First-principles data

Task: estimate the DFT (PBEsol) result for Th2BeAlSi2 (Imm2).
Answer: bulk resistivity at room temperature 19 micro-ohm cm

Q: What does r2SCAN meta-GGA give for LaNiSi3 (I4mm)?
A: The bulk resistivity at room temperature is 15 micro-ohm cm.

Q: What does r2SCAN meta-GGA give for Li2MgAu (F-43m)?
A: The bulk resistivity at room temperature is 12 micro-ohm cm.

Task: estimate the DFT (PBEsol) result for KCuP (P-6m2).
Answer: bulk resistivity at room temperature 31 micro-ohm cm

Q: What does DFT (PBEsol) give for BaPdHg (P63/mmc)?
A: The bulk resistivity at room temperature is 22 micro-ohm cm.

Task: estimate the r2SCAN meta-GGA result for Ca2Pt7AlP3 (I-4m2).
Answer: bulk resistivity at room temperature 87 micro-ohm cm

Task: estimate the r2SCAN meta-GGA result for Ba2P (R-3m).
Answer: bulk resistivity at room temperature 18 micro-ohm cm

Task: estimate the r2SCAN meta-GGA result for WNiP2 (P63/mmc).
Answer: bulk resistivity at room temperature 22 micro-ohm cm

Task: estimate the DFT (PBEsol) result for MgTi2C (P63/mmc).
Answer: bulk resistivity at room temperature 25 micro-ohm cm

Q: What does DFT (PBEsol) give for Sr2N (P-3m1)?
A: The bulk resistivity at room temperature is 8 micro-ohm cm.

Task: estimate the DFT (PBEsol) result for SrHg2Sb (Cmcm).
Answer: bulk resistivity at room temperature 35 micro-ohm cm

Q: What does r2SCAN meta-GGA give for Ba2Pt (R-3m)?
A: The bulk resistivity at room temperature is 22 micro-ohm cm.